GGA-PBEsol predicts that CaMg3O4 [Pm-3m] has a mixing energy relative to CaO and MgO in the Fm-3m structure of 132.3 meV atom⁻¹.